Simulation summary

(100) ordered Ge0.2Si0.8 surface (#12), slab thickness 11.3 Å, H-passivated
functional: rSCAN
ionization potential: 4.98 eV

(10-10) PbSnS2 surface (#166), 7.1-Å-thick slab
functional: LAK
ionization potential: 5.05 eV

(11-20) Ga2AsBi surface (#160), 4.2-Å-thick slab
functional: revPBE
ionization potential: 4.52 eV

ordered W0.5Mo0.5Se2 (#51), nanosheet, number of layers: 1
functional: HSE06@PBE
ionization potential: 5.32 eV